DFT results

At the r2SCAN level, tetragonal La₃In₄Ge (#140) shows a reflectivity at 450 nm of 52 %, a reflectivity at 550 nm of 51 %, a reflectivity at 633 nm of 50 % and a reflectivity at 650 nm of 50 %.

According to r2SCAN, PtGeTe (Pmn21) has a reflectivity at 450 nm of 55 %, a reflectivity at 550 nm of 51 %, a reflectivity at 633 nm of 54 % and a reflectivity at 650 nm of 54 %.

At the r2SCAN level, orthorhombic TiRhAu (#44) shows a reflectivity at 450 nm of 58 %, a reflectivity at 550 nm of 56 %, a reflectivity at 633 nm of 52 % and a reflectivity at 650 nm of 52 %.

At the r2SCAN level, tetragonal DyFeSi (#129) shows a reflectivity at 450 nm of 44 %, a reflectivity at 550 nm of 44 %, a reflectivity at 633 nm of 49 % and a reflectivity at 650 nm of 49 %.